Simulation summary

compound, space group, case, theory, remark, result
polar orthorhombic (Pca21) ZrO2 with Sc on 6.25% of the cation sites and compensating vacancies on 1.56% of the O sites, -, "Zr30Sc2O63 SQS (one configuration), (111) film strained biaxially by -1%, collective polarization reversal with role reversal of polar and spacer layers", LDA, not checked against measurements, ferroelectric switching barrier 35.4 meV per formula unit; total energy change on polarization reversal with the dopant configuration frozen 17.3 meV per formula unit; P_s = ΔP/2 along the c axis 54.0 μC cm⁻²
cubic silver (Ag), "Fm-3m, #225", "Mg solute–vacancy exchange jump into a neighboring Ag site, hop length 2.9 Å, hop vector (0, 0.5, 0.5) in units of the lattice vectors a, b, c", r2SCAN, not checked against measurements, migration energy E_m 0.39 eV
cyclic C(CH2CH3)CH2CH2CH2CH2CH adsorbed on the Ru(0001) surface, -, -, rev-vdW-DF2, this method missed its lab check, "ΔE_ads (negative for stable adsorption) -1.55 eV; formation energy (reference species: CH4(g), H2(g)) 4.79 eV"
wurtzite AlN with Be on 16.7% of the cation sites and Ti on 16.7% of the cation sites, -, "stress-free, one quasi-random Al32Be8Ti8N48 cell", r²SCAN+rVV10, -, average Bader charge of Al 2.50 e; average Bader charge of Be 1.73 e; average Bader charge of Ti 2.04 e; average Bader charge of N -2.29 e
hexagonal Ta2AlC, "P6_3/mmc, #194", "vacancy-mediated migration of ruthenium, on the Al sublattice, in a pair with one Al vacancy", r2SCAN, this method missed its lab check; diffusion in real samples may be far faster, "diffusion activation energy at the equilibrium vacancy concentration, bulk Al reference 3.97 eV"
"dimerized Si(100) (2×1) fully covered by OH/H pairs, one per dimer, with the OH groups in line along one side of the row", -, "C atom (in C3H6O2; bonded to 3 H and C) of reacted EtCOOH (inserted into a surface Si-Si bond), 0.85 nm⁻² coverage", PBEsol ΔSCF on r²SCAN+rVV10 geometries, not checked against measurements; other products may be lower, core-level C 1s binding-energy shift (relative to C bonded to 3 H and C in gaseous EtCOOH) -1.66 eV
H-atom loss on electron ionization of gaseous C2HF5 (products: C2F5⁺ + H + 2 e⁻), -, parent molecule: pentafluoroethane, r²SCAN-D4//ωB97X-D3(BJ), -, thermodynamic threshold energy at 0 K 13.43 eV
reaction IrOF⁺(g) → IrF⁺(g) + O(g), -, -, ωB97M-V//ωB97X-D3(BJ), "not checked against measurements; unsure, as CCSD(T) disagrees; includes a large, rough spin-orbit shift", D(0 K) 4.27 eV
beta-gallium oxide, -, "erbium-for-gallium substitution (ErGa), Ga(oct) site, charge state 0, [defect] = 1 × 10²⁰ cm⁻³, directional average", r²SCAN + T-matrix and Boltzmann transport, this method missed its lab check, lattice thermal conductivity κ_L at 200 K 20.9 W/m·K; lattice thermal conductivity κ_L at 400 K 10.7 W/m·K; lattice thermal conductivity κ_L at 600 K 7.33 W/m·K
monoclinic HZO (HfZrO4), "Pc, #7", "hydrogen interstitial defect (H_i), polar orthorhombic phase, Hf and Zr in alternate (001) planes, charge 0, spin 1/2, about C1 symmetry, nucleus: O with 1 H at 1.01 Å, 2 Hf at 2.14 to 2.31 Å and 1 Zr at 2.27 Å, 3.39 Å from the atom with the most spin", r²SCAN on HSE06 geometries, this charge is never the stable one, eQV_zz/h at the ¹⁷O nucleus -5.97 MHz; net spin within the atom's Voronoi cell 0.069 electrons
isolated neutral N–Ru atom pair, -, "lowest-energy electronic solution found, vs. two non-interacting atoms", scalar-relativistic PBE0, not checked against measurements, two-body interaction energy at 1 Å separation 26.93 eV; two-body interaction energy at 1.1 Å separation 11.89 eV; two-body interaction energy at 1.2 Å separation 3.386 eV; two-body interaction energy at 1.3 Å separation -1.273 eV; two-body interaction energy at 1.4 Å separation -3.574 eV
Cu substituting for Al at the coincidence interface of Al-terminated θ-CuAl2(001) with Ti(0001), -, "one antisite atom per 1.08 nm², matched at 3:15 surface cells, rotated by 15°, Ti strained by 0.1% and -3.6%", r2SCAN, "this method missed its lab check; an idealized interface, with no sites tried inside the Ti; the partner has distorted; may not be fully relaxed; the host has moments that may be an artifact; the interface was relaxed in a higher electronic state; the conductor would break within itself first", "Rice–Wang work-of-separation change per antisite atom with the antisite on the Ti fracture surface, negative if embrittling 0.56 eV; change in the work of separation per area (antisite atom on the Ti fracture surface) 0.08 J/m²"